lutetium iridium oxide Lu3IrO7 [P21/m] by r2SCAN -> per-atom electron population of the occupied O(2p) states 4.9, normalized first moment of the occupied O 2p projected density of states about the VBM -3.24 eV